DFT results

tetragonal intermetallic ZrVW₂ (space group P4/mmm, No. 123), on the lattice of NbVW2 | r²SCAN (remark: without LO-TO splitting) | highest Γ-point phonon frequency: 324 cm^-1
rhombohedral HfZr₃Br₈ (hafnium zirconium bromide) (space group R3m, No. 160), on the lattice of HfZr3Cl8 | rVV10 | lowest optical-branch frequency at the BZ center (negative for an imaginary mode): 105.8 cm^-1